Calculated properties

Task: estimate the PBEsol+D3(BJ) result for Ag8CuIn5 intermetallic (P3m1, no. 156) (remark: doubtful: it includes the strain energy of another functional's geometry).
Answer: ΔHf 0.09 eV per atom

Q: What does MS-PBEl give for bismuth incorporated on the thallium sublattice (Bi_Tl) in thallium telluride TlTe (C2/c, no. 15) (1/16 substitution)?
A: The mean density of states in a window of roughly ±0.4 eV centred on EF is 0.162 states/eV per atom.